## an isolated pair of neutral Ne and Co atoms, lowest electronic state found, classical scattering by the repulsive part of the potential, by centre-of-mass energy
scalar-relativistic Hartree-Fock results
remark: not checked against measurements
momentum-transfer cross section at 100 eV: 2.62 Å²
momentum-transfer cross section at 300 eV: 1.42 Å²
momentum-transfer cross section at 1000 eV: 0.669 Å²
momentum-transfer cross section at 3000 eV: 0.308 Å²

## a Si dangling bond (backed by two O and one Si) near the interface of SiO2 on Si(110), 1.4 Å into the amorphous SiO2 from interface 1, total charge 0, reaction: Si-H → bare Si + H in a nearby bond
HSE06 results
remark: one path at one site in one model; the bonds that change differ from those named; this method missed its lab check
energy of the final state relative to the initial state: 2.42 eV

## ordered Sc0.125Al0.875N (Cm), W interstitial, chemically ordered alloy
r2SCAN results
remark: this charge state isn't settled
shortest W–N bond length, q = +2: 2.14 Å

## a bilayer of WSSe (Se-W-S from the bottom) on WSe2 midway between AbA BaB and AbA CbC stacking, sites lettered from the bottom, anions in capitals, strained to a common lattice
HSE06-D3(BJ) on r2SCAN+rVV10 geometries results
remark: not checked against measurements
dipole potential step (upper vacuum relative to lower vacuum): -730.4 mV

## Ir(CH2CHCHCH2)(ads) on Ir(211)
rev-vdW-DF2 results
net Bader charge of the adsorbate: -0.09 e
ΔΦ_ads at an area of 1.09 nm² per adsorbate: -0.80 eV
wavenumber of the stiffest harmonic adsorbate mode: 3083 cm-1

## amorphous InGaZnO4, O atom (bonded to 3 In; 3.47 Å from the defect) at interstitial H (charge -1; as H on metal; nearest metals In at 1.9 Å, Ga at 2.0 Å, Zn at 2.6 Å, Ga at 3.1 Å and Zn at 3.4 Å)
r2SCAN results
remark: such values missed their lab check; a learned potential made the glass; usually not the lowest form at this charge
C_Q(¹⁷O): 5.33 MHz
asymmetry ηQ of the quadrupole coupling tensor: 0.33

## gaseous PHCl, name: chlorohydridophosphorus
binary-encounter-Bethe (BEB) theory on Hartree-Fock orbitals with an ωB97M-V threshold results
remark: not checked against measurements
total electron-impact ionization cross section at the peak: 7.13 Å²
electron kinetic energy at the ionisation cross-section peak (E_peak): 64 eV

## 5-layer stack of MoS2 in AbA BcB CbC AcA CaC stacking, site letters run upward through the stack, cations lowercase and anions uppercase
optB86b-vdW results
remark: not checked against measurements
lattice constant a (taken from the isolated layer and kept fixed): 3.161 Å
binding energy per pair of adjacent layers: 25.29 meV/Å^2
dipole potential step (upper vacuum relative to lower vacuum): -0.1 mV
2D sheet polarization normal to the plane (positive toward the top): -0.001 pC/m

## isolated neutral Sr–In diatomic system, lowest electronic state found, relative to the separated-atom limit
scalar-relativistic LDA results
remark: not checked against measurements
V(r = 1.3 Å): 66.54 eV
V(r = 1.4 Å): 46.04 eV
V(r = 1.5 Å): 32.10 eV
V(r = 1.6 Å): 22.53 eV
V(r = 1.8 Å): 11.14 eV
V(r = 2 Å): 5.413 eV

## wurtzite Ga0.75Sc0.25N with Lu on 12.5% of the cation sites, stress-free, one quasi-random Ga30Sc12Lu6N48 cell, lowest unconstrained path found for polarization reversal in 48 formula units
HSE06 on r2SCAN+rVV10 geometries results
calculated electronic band gap (at the transition state): 3.0 eV

## pristine ruthenium (0001) substrate, surface Ru atom (bonded to 9 Ru, and to Br of the adsorbate; level with the adsorbate-free surface's top heavy atom; one of 9 alike) beside reacted SiBr4 (split into BrSi (on Ru) and 3 × Br (on Ru)), coverage 0.99 × 10¹⁴ cm⁻²
r2SCAN+rVV10 results
remark: other products may be lower
length of the shortest ruthenium–ruthenium bond: 2.57 Å
longest Ru–Ru bond: 2.74 Å
r(Ru_surf–Br_ads): 2.59 Å

## intermediate minimum on the potential energy surface for the gas-phase ligand exchange Ti(CH3)Cl3 + BH3 → TiH(CH3)Cl2 + BH2Cl, S = 0, new bonds formed and old bonds not yet broken
ωB97X-D3(BJ) results
d(B–Cl) for the bond formed by the reaction: 1.91 Å
Mayer bond order (MBO) of the B–Cl bond created during the reaction: 0.85

## wurtzite Al0.83Sc0.17N with Lu on 2.08% of the cation sites, stress-free, one quasi-random Al39Sc8LuN48 cell
r2SCAN+rVV10 results
vL along c at constant D: 9.51 km s⁻¹

## gas-phase reaction CuCp2 + H2O → CuCp(OH) + CpH
ωB97M(2)//PBE0-D3(BJ) results
remark: not checked against measurements
reaction enthalpy at 298 K: 74.5 kJ mol⁻¹

## wurtzite AlN (P6_3mc), N monovacancy complexed with the H interstitial, energetically preferred configuration in each charge state
HSE06 results
remark: not checked against measurements
(-/2-) thermodynamic transition level above the valence band edge: 5.25 eV
pressure derivative of the (-1/-2) level position above the valence-band maximum: 11 meV/GPa
rate of change with pressure of EC − ET for the (-1/-2) level: 33 meV/GPa

## the gas-phase reaction Zr(MeCp)2Me(OMe) + HF → Zr(MeCp)2F(OMe) + CH4
PBE0-D3(BJ) results
remark: not checked against measurements; the reactants first form a complex; the barrier from the reactants' complex may be much higher
ΔH‡ (298 K), one step, relative to separated reactants: -2.4 kJ mol⁻¹
entropy change from separated reactants to the transition state of one step (298 K, 1 bar): -156 J/(mol K)

## Ga2Se3 (monolayer, structure type α-In2Se3), at -4% biaxial strain, in a form with sixfold metals and the middle anion moved along a lattice vector, on the polar form's lattice
LDA results
remark: not checked against measurements; the gap closes away from the polar form, so it's sensitive to the k-mesh
E − E_polar: 35.55 meV per 5-atom cell

## initially bare TiN(100) after substitution of 5.6 N per nm², each by 2 O, removal of one surface atom as NO(g), surface area of 0.71 nm² per cell
r2SCAN+rVV10 results
remark: not checked against measurements; a rebuilt layer, which a real surface needn't reach; an upper bound
energy cost of removal at the easiest site found, with any ligands abstracted from the surface: 8.62 eV

## gaseous TiH4
PBE0-D3(BJ) results
molecular dipole moment: 0.01 D
energy of the highest occupied molecular orbital: -8.81 eV
calculated ΔE_HOMO-LUMO: 5.99 eV
E_ZPE: 58.5 kJ mol⁻¹
absolute entropy at 298 K (standard state): 223 J/(mol K)
strongest infrared absorption peak, harmonic wavenumber: 1746 cm-1

## zinc-blende AlP (F-43m), Ni dopant on an Al site
r2SCAN results
shortest Ni–P bond length, q = 0: 2.29 Å
displacement of Ni from the lattice site in charge state 0: 0.03 Å
shortest Ni–P bond length, q = -1: 2.27 Å
displacement of Ni from the lattice site in charge state -1: 0.12 Å

## the gas-phase dissociative electron attachment e⁻ + FeOF2 → FeOF⁻ + F
CCSD(T)//ωB97X-D3(BJ) results
remark: not checked against measurements; some of this molecule's thresholds have a large triples correction
thermochemical threshold Eth(0 K): 1.35 eV

## an isolated pair of neutral Ba atoms, lowest electronic state found, spin-unrestricted
scalar-relativistic LDA results
remark: unlike r2SCAN's
excess of α over β electrons at an interatomic distance of 0.35 Å: 2
excess of α over β electrons at an interatomic distance of 0.4 Å: 0.00
excess of α over β electrons at an interatomic distance of 0.45 Å: 0.00
excess of α over β electrons at an interatomic distance of 0.7 Å: 2
excess of α over β electrons at an interatomic distance of 0.8 Å: 2
excess of α over β electrons at an interatomic distance of 1.3 Å: 2

## ordered In0.125Al0.875N (Cm), B dopant on an Al site, chemically ordered alloy, 4b site, 4 N neighbors, mean bond length 1.89 Å
DD-RSH-CAM results
remark: a charge may not be stable
(4+/3+) thermodynamic transition level above the valence band edge: 0.14 eV
(4+/3+) thermodynamic transition level below the conduction band edge: 5.08 eV

## polar orthorhombic HfO2 (Pca2_1), C dopant on an O site, charge -1, spin 1/2, on the O site with 4 Hf at a mean 2.18 Å, about C1 symmetry, nucleus: C with 4 Hf at 2.13 to 2.21 Å, part of the defect and with the most spin
PBEsol on HSE06 geometries results
remark: the electron may be partly the host's own
isotropic ¹³C hyperfine coupling constant: 32.5 MHz
dipolar part of the ¹³C hyperfine interaction, (A∥ − A_iso)/2: 53.3 MHz
net unpaired spin inside the atomic Voronoi polyhedron: 0.614 electrons